Simulation summary

| formula | space group | theory | result |
|---|---|---|---|
| monoclinic Sc₃Mg₄S₈ | #12 | r2SCAN meta-GGA | ε″ (interband, 3 eV) 0.66; ε″ (interband, 5 eV) 5.9 |
| cubic GaNiMnTi | #216 | r2SCAN meta-GGA | ε″ (interband, 0.5 eV) 52; ε″ (interband, 0.75 eV) 50; ε″ (interband, 1 eV) 42; ε″ (interband, 1.25 eV) 27; ε″ (interband, 1.5 eV) 21; ε″ (interband, 2 eV) 23 |
| tetragonal AlCr₄Si | #123 | r2SCAN meta-GGA | ε″ (interband, 0.5 eV) 39; ε″ (interband, 0.75 eV) 22; ε″ (interband, 1 eV) 21; ε″ (interband, 1.25 eV) 23; ε″ (interband, 1.5 eV) 22; ε″ (interband, 2 eV) 23 |
| cubic La₃CaSe₄ | #221 | r2SCAN+rVV10 | ε″ (interband, 3 eV) 1.0; ε″ (interband, 5 eV) 8.1 |
| rhombohedral AlAu₄Mg₂Sr | #166 | r2SCAN meta-GGA | ε″ (interband, 3 eV) 7.7; ε″ (interband, 5 eV) 3.2 |
| tetragonal Ir₂HfMg | #123 | r2SCAN meta-GGA | ε″ (interband, 0.5 eV) 67; ε″ (interband, 0.75 eV) 43; ε″ (interband, 1 eV) 36; ε″ (interband, 1.25 eV) 36; ε″ (interband, 1.5 eV) 34; ε″ (interband, 2 eV) 24 |
| tetragonal MgSr₈ | #139 | r2SCAN meta-GGA | ε″ (interband, 0.5 eV) 68; ε″ (interband, 0.75 eV) 33; ε″ (interband, 1 eV) 21; ε″ (interband, 1.25 eV) 15; ε″ (interband, 1.5 eV) 11; ε″ (interband, 2 eV) 5.8 |
| tetragonal Sn₄CuRu | #140 | r2SCAN meta-GGA | ε″ (interband, 0.5 eV) 36; ε″ (interband, 0.75 eV) 20; ε″ (interband, 1 eV) 20; ε″ (interband, 1.25 eV) 23; ε″ (interband, 1.5 eV) 23; ε″ (interband, 2 eV) 27 |